Computed values

Calculations on rutile TiO2 with 1 Pb for Ti and 2 Ta for Ti in 16 formula units (lowest arrangement found, stress-free, space group P1, the ideal rutile cell's axes a ≤ b, single domain at 0 K and fixed strain) with DFT (PBEsol) (remark: the same calculation in r2SCAN+rVV10 missed its lab check; the rutile cell can't hold a distortion that may lower it; seems to include a switch that may be irreversible; the cell is polar, so this may be a frozen ferroelectric's response; the gap is narrow, which makes responses unsure; undoped rutile TiO2 comes out much too soft) yield a permittivity between fields of ±1 MV/cm (along c) of 333, a polarization induced by 1 MV/cm (along c, in the stiffer sense) of 21.28 μC/cm², an energy density stored at 1 MV/cm (along c, in the stiffer sense) of 9.25 J/cm³, a polarization induced by 1 MV/cm (along c, in the softer sense) of 37.45 μC/cm² and an energy density stored at 1 MV/cm (along c, in the softer sense) of 12.45 J/cm³.
With DFT-LDA, we obtain for NaCl-type MgO supercell (16 f.u.) with 2 Ga substituting for Mg and 1 Mg vacancy (lowest arrangement found, stress-free, space group I4/mmm, pseudocubic axes a ≤ b ≤ c, single domain at 0 K and fixed strain) (remark: not checked against measurements; r2SCAN+rVV10 misses the rise in permittivity seen in real (Be,Mg)O films) a permittivity between fields of ±1 MV/cm (along c) of 13.9, a polarization induced by 1 MV/cm (along c) of 1.14 μC/cm² and an energy density stored at 1 MV/cm (along c) of 0.57 J/cm³.
Calculations on a TiO$_{2}$/HfO$_{2}$ superlattice (anatase structure, (001) orientation) (5 and 1 cation planes in turn, stress-free, space group C2, the ideal anatase cell's axes a ≤ b, single domain at 0 K and fixed strain) with DFT (PBEsol) (remark: the same calculation in r2SCAN+rVV10 missed its lab check; functionals disagree on whether it's polar; the cell is polar, so this may be a frozen ferroelectric's response; its symmetry isn't settled) yield a permittivity between fields of ±1 MV/cm (normal to the layers) of 25.3, a polarization induced by 1 MV/cm (normal to the layers) of 2.15 μC/cm² and an energy density stored at 1 MV/cm (normal to the layers) of 1.08 J/cm³.
Calculations on perovskite CaTiO3 with 1 La for Ca and 1 Na for Ca in 8 formula units (lowest arrangement found, stress-free, space group Pm, pseudocubic axes a ≤ b ≤ c, single domain at 0 K and fixed strain) with DFT-LDA (remark: the same calculation in r2SCAN+rVV10 missed its lab check; the perovskite cell's tilts and polarity may come from its cation order; the cell is polar, so this may be a frozen ferroelectric's response; r2SCAN+rVV10 overestimates undoped CaTiO3's permittivity) yield a permittivity between fields of ±1 MV/cm (along a) of 133, a polarization induced by 1 MV/cm (along a) of 11.73 μC/cm² and an energy density stored at 1 MV/cm (along a) of 5.21 J/cm³.
With DFT-LDA, we obtain for Ba$_{5}$Ti$_{4}$O$_{13}$ (Ruddlesden-Popper) (stress-free, space group Fmm2, the ideal Ruddlesden-Popper cell's axes a ≤ b, single domain at 0 K and fixed strain) (remark: the same calculation in r2SCAN+rVV10 missed its lab check; seems to include a switch that may be irreversible; the cell is polar, so this may be a frozen ferroelectric's response) a permittivity between fields of ±1 MV/cm (along b) of 219, a polarization induced by 1 MV/cm (along b, in the stiffer sense) of 5.98 μC/cm², an energy density stored at 1 MV/cm (along b, in the stiffer sense) of 2.61 J/cm³, a polarization induced by 1 MV/cm (along b, in the softer sense) of 32.63 μC/cm² and an energy density stored at 1 MV/cm (along b, in the softer sense) of 3.22 J/cm³.
With r²SCAN+rVV10 with PBEsol's Born charges and ε∞, we obtain for LaLuO$_{3}$ perovskite ((110) film at -2% biaxial strain, space group Pnma, pseudocubic axes a ≤ b, single domain at 0 K and fixed strain) (remark: not checked against measurements) a permittivity between fields of ±1 MV/cm (normal to the film) of 25.3, a polarization induced by 1 MV/cm (normal to the film) of 2.15 μC/cm² and an energy density stored at 1 MV/cm (normal to the film) of 1.08 J/cm³.
With DFT-LDA, we obtain for RP-phase Sr$_{5}$Ti$_{4}$O$_{13}$ co-doped with 2 La and 2 Na at the Sr site per 2 f.u. (lowest arrangement found, stress-free, space group P1, the ideal Ruddlesden-Popper cell's axes a ≤ b, single domain at 0 K and fixed strain) (remark: the same calculation in r2SCAN+rVV10 missed its lab check; the cell is polar, so this may be a frozen ferroelectric's response) a permittivity between fields of ±1 MV/cm (along b) of 99.0, a polarization induced by 1 MV/cm (along b, in the stiffer sense) of 8.49 μC/cm², an energy density stored at 1 MV/cm (along b, in the stiffer sense) of 4.07 J/cm³, a polarization induced by 1 MV/cm (along b, in the softer sense) of 8.86 μC/cm² and an energy density stored at 1 MV/cm (along b, in the softer sense) of 4.32 J/cm³.
With DFT (PBEsol), we obtain for SrZrO$_{3}$ (perovskite, 8 f.u. cell, 6 Sn in place of Zr) (one quasi-random cell, stress-free, space group P21/m, pseudocubic axes a ≤ b ≤ c, single domain at 0 K and fixed strain) (remark: not checked against measurements) a permittivity between fields of ±1 MV/cm (along b) of 21.4, a polarization induced by 1 MV/cm (along b) of 1.81 μC/cm² and an energy density stored at 1 MV/cm (along b) of 0.90 J/cm³.
Calculations on perovskite SrHfO3 with 1 Zn for Hf and 2 Nb for Hf in 8 formula units (lowest arrangement found, stress-free, space group P-1, pseudocubic axes a ≤ b ≤ c, single domain at 0 K and fixed strain) with r²SCAN+rVV10 with PBEsol's Born charges and ε∞ (remark: not checked against measurements) yield a permittivity between fields of ±1 MV/cm (along b) of 37.4, a polarization induced by 1 MV/cm (along b) of 3.22 μC/cm² and an energy density stored at 1 MV/cm (along b) of 1.60 J/cm³.
Calculations on the anatase polymorph of TiO$_{2}$ with 1 Y and 1 P incorporated substitutionally at Ti sites for every 16 formula units (lowest arrangement found, stress-free, space group Pm, the ideal anatase cell's axes a ≤ b, single domain at 0 K and fixed strain) with DFT (PBEsol) (remark: the same calculation in r2SCAN+rVV10 missed its lab check; the cell is polar, so this may be a frozen ferroelectric's response) yield a permittivity between fields of ±1 MV/cm (along a) of 61.5, a polarization induced by 1 MV/cm (along a) of 5.36 μC/cm² and an energy density stored at 1 MV/cm (along a) of 2.37 J/cm³.
Calculations on a rutile cell of 16 TiO$_{2}$ formula units in which 1 Mg and 2 Sb occupy Ti sites (lowest arrangement found, stress-free, space group P1, the ideal rutile cell's axes a ≤ b, single domain at 0 K and fixed strain) with DFT (PBEsol) (remark: the same calculation in r2SCAN+rVV10 missed its lab check; the rutile cell can't hold a distortion that may lower it; functionals disagree on whether it's polar; the cell is polar, so this may be a frozen ferroelectric's response; undoped rutile TiO2 comes out much too soft) yield a permittivity between fields of ±1 MV/cm (along c) of 303, a polarization induced by 1 MV/cm (along c, in the stiffer sense) of 25.19 μC/cm², an energy density stored at 1 MV/cm (along c, in the stiffer sense) of 6.66 J/cm³, a polarization induced by 1 MV/cm (along c, in the softer sense) of 28.25 μC/cm² and an energy density stored at 1 MV/cm (along c, in the softer sense) of 8.10 J/cm³.
With DFT-LDA, we obtain for Ti-site co-substituted CaTiO$_{3}$ perovskite (1 Ga + 1 Ta, 8-f.u. cell) (lowest arrangement found, stress-free, space group P1, pseudocubic axes a ≤ b ≤ c, single domain at 0 K and fixed strain) (remark: the same calculation in r2SCAN+rVV10 missed its lab check; the cell is polar, so this may be a frozen ferroelectric's response; r2SCAN+rVV10 overestimates undoped CaTiO3's permittivity) a permittivity between fields of ±1 MV/cm (along b) of 121, a polarization induced by 1 MV/cm (along b, in the stiffer sense) of 10.31 μC/cm², an energy density stored at 1 MV/cm (along b, in the stiffer sense) of 4.33 J/cm³, a polarization induced by 1 MV/cm (along b, in the softer sense) of 10.90 μC/cm² and an energy density stored at 1 MV/cm (along b, in the softer sense) of 4.34 J/cm³.